Computed values

Compound	Space group	System	Method	Result
rhodium copper silicide (Rh<sub>2</sub>CuSi)	P4/mmm, tetragonal	neutral Si-on-Cu antisite defect, 32-atom simulation cell	PBEsol	D(E) averaged from about 0.4 eV below to about 0.4 eV above E<sub>F</sub> 0.337 states/eV per atom
YNi4ZnSn2	R-3m	(11-20) surface, 4.2 Å film	LDA	D(E) averaged from about 0.2 eV below to about 0.2 eV above E<sub>F</sub> 0.898 states/eV per atom
Ag-Cu compound Ag<sub>3</sub>Cu	-	film, in (110) orientation,, approx. thickness: 8 Å, orientation: {100} (parent cubic basis), substitution: Zn for outermost Ag	HSE06	calculated bandgap 0.00 eV
vanadium carbide (V<sub>4</sub>C<sub>3</sub>)	Cmmm, orthorhombic	-	optB88-vdW	D(E) averaged from about 0.4 eV below to about 0.4 eV above E<sub>F</sub> 0.609 states/eV per atom